Simulation summary

According to CCSD(T)//ωB97X-D3(BJ), the gas-phase ion-pair formation e⁻ + AlMe2(OH) → AlMe2⁺ + OH⁻ + e⁻ (remark: not checked against measurements) has a thermochemical threshold at 0 K of 10.05 eV.

According to r2SCAN-D4//ωB97X-D3(BJ), the gas-phase ion-pair formation e⁻ + Ti(CH2SiMe3)Cl3 → Ti(CH2SiMe3)Cl2⁺ (rearranged) + Cl⁻ + e⁻ (remark: not checked against measurements) has a thermochemical threshold at 0 K of 7.37 eV.

According to CCSD(T)//ωB97X-D3(BJ), dissociative ionization of gaseous BH(CO) to BH⁺ + CO + 2e⁻ by electron impact (remark: not checked against measurements) has a thermochemical threshold at 0 K of 11.38 eV.

At the PBE0-D3(BJ)//ωB97X-D3(BJ) level, the gas-phase ion-pair formation e⁻ + AlMe2(OPh) → AlMe2⁺ + OPh⁻ + e⁻ (remark: not checked against measurements) shows a thermochemical threshold at 0 K of 8.18 eV.

At the B2GP-PLYP-D3(BJ)//ωB97X-D3(BJ) level, the electron-impact fragmentation of ZnH(SiH3) gas into the cation Zn(SiH3)⁺ and the atomic anion H⁻ (remark: not checked against measurements) shows a thermochemical threshold at 0 K of 9.39 eV.

According to CCSD(T)//ωB97X-D3(BJ), the gas-phase dissociative ionization e⁻ + TiMeF → TiF + CH3⁺ + 2 e⁻ (remark: not checked against measurements) has a thermochemical threshold at 0 K of 12.66 eV.

According to CCSD(T)//ωB97X-D3(BJ), the gas-phase dissociative electron attachment e⁻ + PO(OMe)2 → PO(OMe)⁻ + OCH3 (remark: not checked against measurements) has a thermochemical threshold at 0 K of 1.64 eV.

At the r2SCAN-D4//ωB97X-D3(BJ) level, the electron-impact fragmentation of CFI2 gas into the cation CFI⁺ and the atomic anion I⁻ (remark: not checked against measurements) shows a thermochemical threshold at 0 K of 7.74 eV.